First-principles data

## Pb4CaTe5 in I4/mmm
PET-OMat-S (machine-learned potential) results
Voigt–Reuss–Hill shear modulus: 19.19 GPa
E_VRH: 49.25 GPa
single-crystal elastic constant C11: 61.72 GPa
single-crystal elastic constant C12: 39.28 GPa
single-crystal elastic constant C13: 11.54 GPa
single-crystal elastic constant C33: 92.74 GPa

## chalcopyrite AuInS2, at the lattice parameters of AgInS2
PET-OMAD-S (machine-learned potential) results
remark: without LO-TO splitting
ω_max(Γ): 293 1/cm

## rhombohedral V2Nb5 in R-3m
HSE06 hybrid DFT results
volume per atom: 16.5 Å3/atom

## monoclinic TaV2CN2 in Cm
DFT (PBEsol) results
room-temperature resistivity: 34.7 μΩ-cm

## Ca2GaSn in Amm2
r2SCAN meta-GGA results
EPC constant λ: 0.201
electronic mean free path ℓ at 300 K: 10.59 nm

## stannite Cu2ZnGeS4 in I-42m, biaxially strained by -1% in the (001) plane
DFT (PBEsol) results
lowest optical-branch frequency at the BZ center (negative for an imaginary mode): 80.32 1/cm

## BaIrGe3 in I4mm
r2SCAN meta-GGA results
DOS near EF (about ±0.2 eV): 0.352 states/eV per atom
isotropically averaged Drude plasma energy: 3.912 eV
basal-plane Drude plasma energy ħω_p: 3.613 eV
c-axis Drude plasma frequency: 4.450 eV
(ρλ)_avg over directions: 20.75 10⁻¹⁶ Ω m²
resistivity–mean free path product in the basal plane: 25.06 10⁻¹⁶ Ω m²

## orthorhombic TiRh5 in Cmmm
HSE06 hybrid DFT results
remark: without LO-TO splitting
ω_max(Γ): 270 1/cm

## hexagonal WZrGe2 in P-6m2
vdW-DF3-opt2 results
E_form: -0.14 eV atom⁻¹

## triclinic SeAt in P-1
HSE06+D3(BJ) results
computed minimum direct band gap: 1.677 eV

## AgCuAl3 in I4mm
optB88-vdW results
volume per atom: 15.6 Å3/atom

## rhombohedral Hf2TiSe6 in R-3, biaxially strained by -3% in the (0001) plane
rVV10 results
lowest optical-branch frequency at the BZ center (negative for an imaginary mode): 56.69 1/cm